[r2SCAN] PtRuTiMg [F-43m], (111) facet: surface energy σ = 2.5 J/m2
[r2SCAN] ordered MgW0.5Mo0.5N2 [Pmmn], (001) facet: surface energy σ = 2.5 J/m2
[r2SCAN] Ir2LaGe2 [P4/nmm], (111) facet: surface energy σ = 1.4 J/m2
[r2SCAN] Sn5Ir5Os3Ta8Li3Ge3 [Pmm2], (010) facet (remark: may be polar): surface energy σ = 2.3 J/m2
[PBEsol] Zr11Ge5O32 [P-4], (001) surface: surface energy σ = 1.2 J/m2
[r2SCAN] Ta4Rh9Pt7 [Pm], (100) surface: surface energy σ = 2.4 J/m2
[r2SCAN+U] CuBeAlO4 [Pnma], (121) surface: surface energy σ = 1.6 J/m2
[r2SCAN+U] Al2NiBe2GeO8 [Pmc2_1], (110) facet: surface energy σ = 2.0 J/m2
[r2SCAN] CoAl3 [Pnma], (101) surface, no spin: surface energy σ = 1.4 J/m2
[r2SCAN] TbRbS2 [R-3m], (10-17) facet: surface energy σ = 0.5 J/m2
[r2SCAN+rVV10] Zr4Sc8Cs3O8N8 [R-3m], (0001) facet: surface energy σ = 0.4 J/m2
[PBEsol] MoSi2-type AlAu2, (213) facet: surface energy σ = 1.1 J/m2